Computed values

corundum (aluminum(III) oxide), Hf on the Al site paired with Zn on the Al site, charge -1, spin 1/2, about C1 symmetry, nucleus: Al with 6 O at 1.81 to 2.00 Å, 3.27 Å from the atom with the most spin; DD-PBE0 on HSE06 geometries (remark: the isotropic part lacks core polarization); isotropic hyperfine parameter a for ²⁷Al: 13.6 MHz; ²⁷Al anisotropic hyperfine constant b (A∥ = a + 2b): 0.70 MHz
wurtzite AlN (space group P63mc), Mo on Al's site, charge -1, spin 2, about C1 symmetry, nucleus: Al with 4 N at 1.82 to 1.91 Å, 3.11 Å from the atom with the most spin; DD-PBE0 on HSE06 geometries (remark: the isotropic part lacks core polarization); isotropic hyperfine parameter a for ²⁷Al: 6.16 MHz; ²⁷Al anisotropic hyperfine constant b (A∥ = a + 2b): -0.58 MHz